Calculated properties

(CH3)2NNH2 adsorbed on Ru(0001) precovered with 1.3 dmpd per nm², 1.59 nm² cell, dmpd: 2,4-dimethylpentadienyl; r2SCAN+rVV10//rev-vdW-DF2 (remark: the same calculation in rev-vdW-DF2 missed its lab check on clean surfaces); ΔE_ads (negative for stable adsorption) -1.69 eV
GaMe3 adsorbed on bare anatase TiO2(001), undissociated, 0.78 molecules/nm²; rev-vdW-DF2//r2SCAN+rVV10 (remark: not checked against measurements; partly dissociated, with a bond stretched by over 18%; the real surface's reconstruction is left out; the surface is metastable, as it has a lower form; a bond of the surface opens); binding energy to the surface (negative if bound) -1.45 eV
Ti(C6H6)2 adsorbed on Si-terminated C54-TiSi2(111) precovered with 8.8 Cl per nm², 1.82 nm² cell; RPBE//rev-vdW-DF2 (remark: the same calculation in rev-vdW-DF2 missed its lab check on clean surfaces; the surface itself rearranges; an adsorbed state may be short-lived; the layer has a lower arrangement that the search missed; may include a further rebuilding of the surface); ΔE_ads (negative for stable adsorption) -0.13 eV
CH3C(CH2)OH adsorbate on W(110); rev-vdW-DF2 (remark: this method missed its lab check); ΔE_ads (negative for stable adsorption) -2.04 eV; ΔEf (vs. CH4(g), H2O(g), H2(g)) 1.31 eV
TiBr4 adsorption complex on fully NH-terminated TiN(111), the NH sitting in the following N layer positions, undissociated, 1.08 molecules/nm²; rev-vdW-DF2 (remark: not checked against measurements; an idealized termination); binding energy to the surface (negative if bound) -0.96 eV
(benzene)(1,3-cyclohexadiene)ruthenium adsorbed on bare Cu2O(111), undissociated, 0.81 molecules/nm²; ωB97M-V//r2SCAN+rVV10 (remark: not checked against measurements; partly dissociated, with a bond stretched by over 18%; the surface is metastable, as it has a lower form); binding energy to the surface (negative if bound) -1.64 eV
C2H2 adsorbed on Si-terminated Mo3Si(110) precovered with 11.8 N per nm², simulation cell of 1.35 nm² in the surface plane; RPBE//rev-vdW-DF2 (remark: the same calculation in rev-vdW-DF2 missed its lab check on clean surfaces; the surface itself rearranges; the layer rearranges into a higher form than its reference, and a lower one may exist; the layer has a lower arrangement that the search missed; may include a further rebuilding of the surface); ΔE_ads (negative for stable adsorption) -1.39 eV; change in E_ads with respect to the pristine surface (positive = less strongly bound) 0.25 eV
SiH3CH3 adsorbed on the silicon-terminated (112) face of tetragonal MoSi2 already carrying 16.9 silicon adatoms per square nanometer, simulation cell of 1.24 nm² in the surface plane; r2SCAN+rVV10//rev-vdW-DF2 (remark: the same calculation in rev-vdW-DF2 missed its lab check on clean surfaces; the surface itself rearranges; the layer rearranges into a lower form than its reference; the layer has a lower arrangement that the search missed); ΔE_ads (negative for stable adsorption) -0.37 eV; change in E_ads with respect to the pristine surface (positive = less strongly bound) -0.06 eV
AsH3 on clean InP(110), undissociated, 0.68 molecules/nm²; rev-vdW-DF2//r2SCAN+rVV10 (remark: the same calculation in r2SCAN+rVV10 missed its lab check); binding energy to the surface (negative if bound) -0.52 eV
CH2NH adsorbed on the Al/Ru termination of RuAl(110); optB88-vdW//rev-vdW-DF2 (remark: the same calculation in rev-vdW-DF2 missed its lab check); ΔE_ads (negative for stable adsorption) -1.80 eV; ΔEf (vs. CH4(g), NH3(g), H2(g)) 0.54 eV
adsorbed CO on β-Si3N4(0001) terminated with 6.0 Cl plus 6.0 NH per nm², undissociated, 0.67 molecules/nm²; HSE06-D3//r2SCAN+rVV10 (remark: not checked against measurements); binding energy to the surface (negative if bound) -0.12 eV
Mo(N(CH3)2)4 adsorbed on Mo(321) precovered with 5.4 Al per nm², 1.67 nm² cell; optB88-vdW//rev-vdW-DF2 (remark: the same calculation in rev-vdW-DF2 missed its lab check on clean surfaces); ΔE_ads (negative for stable adsorption) -2.75 eV
SiHCl3 adsorbed on Ru/Si-terminated CsCl-type RuSi(110) precovered with 6.2 CO per nm², simulation cell of 0.97 nm² in the surface plane; r2SCAN+rVV10//rev-vdW-DF2 (remark: the same calculation in rev-vdW-DF2 missed its lab check on clean surfaces); ΔE_ads (negative for stable adsorption) -0.65 eV
SiH3(NMe2) adsorbed on Ge(100)-(2×1), with one SH and one H on each dimer, and every SH on the same side of the row, coverage 0.78 per nm², intact; ωB97M-V//r2SCAN+rVV10 (remark: not checked against measurements; at best metastable, as a reacted form is lower in r2SCAN+rVV10); binding energy to the surface (negative if bound) -0.52 eV
Co(CO)4 on Co/Si-terminated CoSi(100) with 13.7 preadsorbed Si atoms per nm², simulation cell of 1.17 nm² in the surface plane; optB88-vdW//rev-vdW-DF2 (remark: the same calculation in rev-vdW-DF2 missed its lab check on clean surfaces; the surface itself rearranges); ΔE_ads (negative for stable adsorption) -2.26 eV
OH adsorbed on GaAs(110), with one OH on each top Ga and one H on each top As, undissociated, 0.74 molecules/nm²; r2SCAN+rVV10 (remark: not checked against measurements; the surface is metastable, as it has a lower form; at best metastable, as a reacted form is lower in r2SCAN+rVV10; a bond of the surface opens); binding energy to the surface (negative if bound) -1.81 eV
SiH3Cl adsorbed on Si-terminated IrSi(011) (axes b < a < c) precovered with 4.4 PF3 per nm², simulation cell of 1.57 nm² in the surface plane; rev-vdW-DF2 (remark: this method missed its lab check on clean surfaces); ΔE_ads (negative for stable adsorption) -0.27 eV
SiMe3Cl adsorbed on bare α-Al2O3(1-102), undissociated, 0.82 molecules/nm²; RPBE-D3//r2SCAN+rVV10 (remark: not checked against measurements; at best metastable, as a reacted form is lower in r2SCAN+rVV10); binding energy to the surface (negative if bound) -0.83 eV
GaMe3 adsorbed on α-cristobalite SiO2(101) with 4.9 OCH3 per nm², undissociated, 0.61 molecules/nm²; ωB97M-V//r2SCAN+rVV10 (remark: not checked against measurements; at best metastable, as a reacted form is lower in r2SCAN+rVV10); binding energy to the surface (negative if bound) -0.77 eV
Rh(Me-amd)(CO)2 adsorbed on Rh(111) precovered with 10.2 Si per nm², 1.57 nm² cell, Me-amd: N,N'-dimethylacetamidinate; optB88-vdW//rev-vdW-DF2 (remark: the same calculation in rev-vdW-DF2 missed its lab check on clean surfaces; the surface itself rearranges); ΔE_ads (negative for stable adsorption) -3.47 eV
W(NtBu)2(NMe2)2 adsorbed on bare wurtzite ZnO(10-10), undissociated, 0.54 molecules/nm²; ωB97M-V//r2SCAN+rVV10 (remark: not checked against measurements); binding energy to the surface (negative if bound) -3.56 eV
XeF2 on bare C-type (bixbyite) Y2O3(111), undissociated, 0.52 molecules/nm²; HSE06-D3//r2SCAN+rVV10 (remark: not checked against measurements; at best metastable, as a reacted form is lower in r2SCAN+rVV10); binding energy to the surface (negative if bound) -0.48 eV
TiBr4 adsorbed on Al-terminated γ-TiAl(110) precovered with 6.6 C2H5 per nm², 1.37 nm² cell; rev-vdW-DF2 (remark: this method missed its lab check on clean surfaces; the surface itself rearranges; the program warned about an electronic state; may include a further rebuilding of the surface); ΔE_ads (negative for stable adsorption) -0.59 eV
CF4 adsorbed on hydroxylated rutile SnO2(110), with 4.7 terminal OH and 4.7 bridging OH per nm², coverage 0.78 per nm², intact; ωB97M-V//r2SCAN+rVV10 (remark: not checked against measurements; depends on the slab's thickness); binding energy to the surface (negative if bound) -0.25 eV
CF2 adsorption complex on clean Ni(100), undissociated, 1.04 molecules/nm²; rev-vdW-DF2 (remark: the same calculation in r2SCAN+rVV10 missed its lab check; at best metastable, as a reacted form is lower in r2SCAN+rVV10); binding energy to the surface (negative if bound) -2.68 eV
Al(CH3CH(CH2)CH3)2(CH3) adsorbed on Al-terminated D023-ZrAl3(110); rev-vdW-DF2 (remark: this method missed its lab check; some starts fell apart, so it may be short-lived); ΔE_ads (negative for stable adsorption) -1.45 eV; reaction energy of formation from solid aluminum, gaseous CH4 and gaseous H2 4.44 eV
adsorbed Al(CH3)2Cl on IrAl(110) (mixed Al/Ir termination, CH2CHCH2 precoverage 2.9 nm⁻²), simulation cell of 1.02 nm² in the surface plane; r2SCAN+rVV10//rev-vdW-DF2 (remark: the same calculation in rev-vdW-DF2 missed its lab check on clean surfaces); ΔE_ads (negative for stable adsorption) -2.12 eV; change in E_ads with respect to the pristine surface (positive = less strongly bound) 0.08 eV
HfCp(NMe2)3 adsorbed on Si(100)-(2×1), with one NH2 and one H on each dimer, and every NH2 on the same side of the row, undissociated, 0.85 molecules/nm²; r2SCAN+rVV10 (remark: not checked against measurements); binding energy to the surface (negative if bound) -0.77 eV
HCOOH on the Ir(211) surface at a hexafluoroacetylacetonate precoverage of 1.6 nm⁻², 1.82 nm² cell, hfac: hexafluoroacetylacetonate; RPBE//rev-vdW-DF2 (remark: the same calculation in rev-vdW-DF2 missed its lab check on clean surfaces); ΔE_ads (negative for stable adsorption) -0.65 eV
F2 adsorbed on hydroxylated monoclinic HfO2(001), with 7.6 bridging OH per nm², coverage 0.95 per nm², intact; HSE06-D3//r2SCAN+rVV10 (remark: not checked against measurements; at best metastable, as a reacted form is lower in r2SCAN+rVV10); binding energy to the surface (negative if bound) 0.00 eV
O2 adsorbate on a (111) diamond face whose top carbon atoms each carry one hydrogen atom, undissociated, 1.14 molecules/nm²; r2SCAN+rVV10 (remark: not checked against measurements; the gap nearly closes, so it's sensitive to the cell and method); binding energy to the surface (negative if bound) -0.10 eV
CH3 adsorbed on the N(CH3)2-precovered Al-terminated Al3Ta(110) surface (3.6 N(CH3)2/nm²), simulation cell of 1.4 nm² in the surface plane; rev-vdW-DF2 (remark: this method missed its lab check on clean surfaces); ΔE_ads (negative for stable adsorption) -2.01 eV; change in E_ads with respect to the pristine surface (positive = less strongly bound) 0.12 eV